DFT results

Task: estimate the DFT-HSE06 result for double perovskite Ba<sub>2</sub>ScNbO<sub>6</sub>.
Answer: calculated band-gap energy 4.28 eV

Task: estimate the r2SCAN+D3(BJ) result for BaVI<sub>4</sub> [P2/m] (remark: doubtful).
Answer: conventional unit cell angle β 93.03 deg

Task: estimate the PET-OMAD-S (machine-learned potential) result for Ag<sub>7</sub>Al [I4/mmm].
Answer: bulk elastic modulus 112 GPa

Task: estimate the DFT-PBEsol result for URhSb [F-43m].
Answer: total magnetic moment per atom 0.67 μ_B/atom